Calculated properties

At the r²SCAN on r²SCAN+rVV10 geometries level, an O atom (in C3H7O2Si; bonded to C and Si) of the adsorbed product of the step O-SiMe2(NMe2)* + HCOOH → O-SiMe2(O2CH)* + HNMe2 (earlier: SiMe2(NMe2)2 binds at O-H and loses NMe2 as HNMe2) on silanol-terminated SiO2 (α-cristobalite, (101) face) with 4.9 single ≡Si–OH sites per nm² (surface coverage 0.61 nm⁻²) (remark: the product may have lower forms) shows a Bader charge of O (ground state) of -1.38 e, a Bader charge of O (with the core hole, counting its charge) of -0.78 e and an adsorbate's gain of Bader electrons with the core hole (which overstates the charge transfer) of 0.09. According to DFT (r2SCAN), an O atom (bonded to 2 Ga and 1 Zn; 2.96 Å from the defect) at an O vacancy (charge 0; the missing O was bonded to 2 In and 2 Zn; nearest metals In at 1.8 Å, In at 2.2 Å, Zn at 2.5 Å and Zn at 2.6 Å) in InGaZnO4 (amorphous, low density, 5.24 g/cm³) (remark: not checked against measurements; a learned potential made the glass; with the core hole its sign may differ) has an initial-state O 1s binding-energy shift (relative to its element's mean in the defect-free film) of 0.36 eV and an initial-state O 1s binding-energy shift (relative to the same atom without the defect) of 0.14 eV. According to hybrid DFT (HSE06), the complex formed by substitutional Zn and substitutional B in elemental silicon (charge 0, spin 1/2, about Cs symmetry, nucleus: Si with 4 Si at 2.35 to 2.36 Å, 3.79 Å from the atom with the most spin, mean of 2 alike) (remark: the ground state is unsure; probably depends on the cell's size) has a net spin on the atom (in its Voronoi cell) of 0.017 electrons, a net s spin on the atom (in its PAW sphere) of 0.001 electrons and a net p spin on the atom (in its PAW sphere) of 0.008 electrons. According to B3LYP-D4/C-PCM, aqueous Ge-H scission on germanium (GeH(GeH3)2-H cluster) with F⁻ as the etching species (2 additional explicit water molecules, 1 M etchant, direct pathway without adduct formation) (remark: this method missed its lab check; ωB97M-V's barriers for Ge and SiGe are far above those from measured etch rates) has a Gibbs energy rise at 25 °C (between the two points that set ωB97M-V's barrier) of 165.6 kJ/mol. According to r²SCAN+rVV10, a surface Mo atom (bonded to 10 Mo, and to B of the adsorbate; level with the adsorbate-free surface's top heavy atom) beside the adsorbed product of the step BCl3 → BCl2* + Cl* on bare Mo(110) (coverage 0.89 per nm²) (remark: the product may have lower forms) has a shortest bond length Mo-Mo of 2.62 Å, a longest bond length Mo-Mo of 3.23 Å and a bond length Mo-B (to the adsorbate) of 2.20 Å. According to ωB97M-V//ωB97X-D3(BJ), gaseous ZnPh2 (name: diphenylzinc) (remark: not checked against measurements; the ion is at best metastable) has an adiabatic electron affinity of -0.03 eV and an anion vertical detachment energy of 0.92 eV. At the r²SCAN+rVV10 level, the reaction O-H* + Ru(EtCp)2 → O-Ru(EtCp)* + EtCpH (Ru(EtCp)2 = bis(ethylcyclopentadienyl)ruthenium) at a full inhibitor layer of butylphosphonic acid (bound by BuPO3H2 + OH* → PC4H10O3* + H2O; 3.3 per nm²) on amorphous HfO2 with 6.7×10¹⁴ OH/cm² (supercell area of 1.19 nm²) (remark: one patch of a glass that a learned potential made) shows a reacting H-C distance at the transition state of 1.09 Å, a reacting Ru-O distance at the transition state of 2.55 Å, a reacting O-H distance at the transition state of 2.30 Å, a reacting Ru-C distance at the transition state (shortest of 5) of 2.15 Å and a reacting Ru-C distance at the transition state (longest of 5) of 2.63 Å. According to r²SCAN-D4//ωB97X-D3(BJ), the gas-phase silylation NiCp2 + SiH4 → Ni(SiH3)Cp + CpH (remark: not checked against measurements) has a reaction enthalpy at 298 K of 149.4 kJ/mol. At the harmonic transition-state theory on r²SCAN+rVV10//rev-vdW-DF2 level, CCH2CH2CCCHCHC* dissociation into CCH2CH2C* and CCHCHC* on Ru(0001) (remark: the same calculation in rev-vdW-DF2 missed its lab check on barriers) shows a log10 of the forward rate constant in s⁻¹ (200 °C) of 5.6, a log10 of the forward rate constant in s⁻¹ (300 °C) of 6.9, a log10 of the forward rate constant in s⁻¹ (400 °C) of 7.9 and a log10 of the backward rate constant in s⁻¹ (300 °C, per site at unit coverages) of 1.9.